{"compound": "YInN2", "space_group": "No. 141", "method": "PBE", "ΔE_f [eV per atom]": -0.70}
{"compound": "WO3", "space_group": "No. 129", "method": "PBEsol", "remark": "doubtful: it includes the strain energy of another functional's geometry", "ΔE_f [eV per atom]": -2.19, "experiment": "WO3 (P21/c): formation enthalpy -201.45 kcal/mol (298 K, yellow form)"}
{"compound": "Li2CdSiS4", "space_group": "No. 82", "method": "PBE", "ΔE_f [eV per atom]": -0.98}
{"compound": "CoCu3", "space_group": "No. 25", "method": "rSCAN", "remark": "doubtful: it includes the strain energy of another functional's geometry", "ΔE_f [eV per atom]": 0.13}
{"compound": "Cs2PbGeCl6", "space_group": "P4/mmm", "method": "PET-OMat-S (machine-learned potential)", "ΔE_f [eV per atom]": -1.59}
{"compound": "MgZnSc4O8", "space_group": "No. 216", "method": "r²SCAN", "remark": "doubtful: it includes the strain energy of another functional's geometry", "ΔE_f [eV per atom]": -3.41}
{"compound": "MnFeNi6", "space_group": "No. 123", "method": "PBE", "remark": "doubtful: it includes the strain energy of another functional's geometry", "ΔE_f [eV per atom]": -0.11}
{"compound": "SnPb2SeTe2", "space_group": "No. 156", "method": "PET-OMat-S (machine-learned potential)", "remark": "doubtful: it includes the strain energy of another functional's geometry", "ΔE_f [eV per atom]": -0.41}